Al$_4$Ga$_2$Sb$_3$As$_3$ (Pmm2, #25)
functional: GGA-PBEsol
compression modulus: 61 GPa

In$_3$PdSr$_2$ (Cm, #8)
functional: PET-OMat-S (machine-learned potential)
compression modulus: 40 GPa